Calculated properties

- the gas-phase protolysis Ti(NH2)F3 + NH3 → Ti(NH2)2F2 + HF: collision-limit rate theory on CCSD(T)//ωB97X-D3(BJ) (remark: the same calculation in ωB97M-V missed its lab check on rates; no saddle was found, and the real rate may be far lower) log10 of an upper bound on the rate constant in cm³ molecule⁻¹ s⁻¹ (100 °C, high-pressure limit) -22.1, log10 of an upper bound on the rate constant in cm³ molecule⁻¹ s⁻¹ (200 °C, high-pressure limit) -19.4, log10 of an upper bound on the rate constant in cm³ molecule⁻¹ s⁻¹ (300 °C, high-pressure limit) -17.5, log10 of an upper bound on the rate constant in cm³ molecule⁻¹ s⁻¹ (400 °C, high-pressure limit) -16.2
- amorphous oxide of Ga and Zn in the atomic ratio 2:1, O atom (neighbours Ga at 1.85 Å (which has 4 O), Ga at 1.92 Å (4 O), Zn at 1.95 Å (3 O); 1.98 Å from the defect) at an O vacancy (charge +2; the missing O was bonded to 2 Ga and 1 Zn; nearest metals Ga at 2.3 Å, Zn at 2.3 Å, Ga at 2.4 Å, Ga at 3.1 Å and Ga at 3.4 Å), broadening of 1 eV, energy axis shifted so the ZnO peak matches experiment: r²SCAN with a full core hole (remark: not checked against measurements; a learned potential made the glass) peak cross-section of the O K-edge absorption (1st of 3 peaks) 1.30 Mb, peak cross-section of the O K-edge absorption (2nd of 3 peaks) 0.96 Mb, peak cross-section of the O K-edge absorption (3rd of 3 peaks) 0.56 Mb
- rock-salt MgO with 1 Ti for Mg and 1 Mg vacancy in 16 formula units, lowest arrangement found, stress-free, space group I4/mmm, pseudocubic axes a ≤ b ≤ c: r²SCAN+rVV10 (remark: this method missed its lab check) soft-mode frequency along a 243 cm-1, soft-mode frequency along b 243 cm-1, soft-mode frequency along c 331 cm-1, soft-mode share of the ionic permittivity along a 0.21, soft-mode share of the ionic permittivity along b 0.21, soft-mode share of the ionic permittivity along c 0.33
- gaseous IrBr, name: iridium monobromide: G0W0@ωB97X-D3(BJ)//ωB97X-D3(BJ) (remark: not checked against measurements) binding energy of occupied level 13 (counted from the highest, with levels of like energy grouped) 12.5 eV, binding energy of occupied level 14 (counted from the highest, with levels of like energy grouped) 12.8 eV, binding energy of occupied level 15 (counted from the highest, with levels of like energy grouped) 23.6 eV
- Ir(111) with a quarter monolayer of O adsorbed at fcc hollows in a (2×2) pattern, F atom (bonded to C; one of 2 alike) of intact adsorbed CF3, 0.98 nm⁻² coverage: r²SCAN ΔSCF on r²SCAN+rVV10 geometries (remark: not checked against measurements; a bond of the surface opens) core-level F 1s binding-energy shift (relative to F bonded to H in gaseous HF, after adding the adsorbate-free surface's work function) -1.87 eV, initial-state part of the F 1s shift (relative to F bonded to H in gaseous HF, after adding the adsorbate-free surface's work function) 1.43 eV, final-state (screening) part of the F 1s shift (relative to F bonded to H in gaseous HF, after adding the adsorbate-free surface's work function) -3.30 eV
- sapphire (Al$_2$O$_3$), platinum in an interstitial position ($\mathrm{Pt_{i}}$), spin magnetic moments of 1 and 0 μB in charge states +1 and 0, respectively: r2SCAN (remark: one vibration describes it poorly; such values missed their lab check) Huang Rhys factor (charge +1, from the geometry of charge 0) 63, effective phonon energy (charge +1, along the +1/0 configuration coordinate) 24 meV, Huang Rhys factor (charge 0, from the geometry of charge +1) 70, effective phonon energy (charge 0, along the +1/0 configuration coordinate) 24 meV, emission width at 0 K (electron capture at charge +1) 0.50 eV, emission width at 0 K (hole capture at charge 0) 0.51 eV
- SiH(CH$_3$)$_3$ + CH$_3$ → Si(CH$_3$)$_3$ + CH$_4$ (abstraction, gas phase): PBE0-D3(BJ)//ωB97X-D3(BJ) (remark: the same calculation in ωB97M-V missed its lab check on activation energies) activation enthalpy at 298 K (from separated reactants, doublet path) 20.1 kJ/mol
- amorphous oxide of Ga and Zn in the atomic ratio 5:1, Zn atom (bonded to 4 O; 2.54 Å from the defect) at an O vacancy (charge 0; the missing O was bonded to 2 Ga and 1 Zn; nearest metals Ga at 1.2 Å, Ga at 1.6 Å, Zn at 2.5 Å, Ga at 3.1 Å and Ga at 3.3 Å): LAK on r²SCAN geometries (remark: such values missed their lab check; a learned potential made the glass) quadrupole coupling C_Q of ⁶⁷Zn 36.6 MHz